DFT results

- Sr6Pt2Au in P-31m, (11-20) facet, film thickness 14.8 Å: PBEsol (remark: doubtful) DOS within ~0.2 eV of E_F 0.533 states/eV per atom
- Hf3Ir2CuAl3 in P-62m, (10-10) facet, film thickness 18.6 Å: r²SCAN DOS within ~0.2 eV of E_F 0.476 states/eV per atom
- Sr2Ca2Mg in I4/mmm: LDA DOS within ~0.2 eV of E_F 1.216 states/eV per atom
- MgPt2Al in I4/mmm, (100) facet, film thickness 6.1 Å: vdW-DF-cx DOS within ~0.2 eV of E_F 0.404 states/eV per atom